Calculations on a neutral S-on-W antisite (next to 6 S) in W2S3Se (P3m1) (24-atom cell, from the pure elements) with PET-OMat-S+D3(BJ) (machine-learned potential) yield an energy of formation of 5.92 eV.
With DFT (r2SCAN), we obtain for the neutral point defect Vac_As (site 2 of 5) in Ga3Al3As5Sb (P1) (24 atoms per supercell, pure elements as reference) (remark: doubtful) an energy of formation of 3.94 eV.